First-principles data

compound & symmetry & case & method & computed minimum direct energy gap [eV] \\
\hline
AlB7N6P2 & Cm & - & PBE0@PBE & 2.531 \\
GaInSe2 & - & freestanding sheet, -0.75% biaxial strain in its plane & DFT (PBE) & 1.573 \\
WMoSe4 & - & sheet, on the lattice of WMoS4 & DFT (PBE) & 1.428 \\
BiCsO2 & C2/c & - & PBEsol0 & 4.053 \\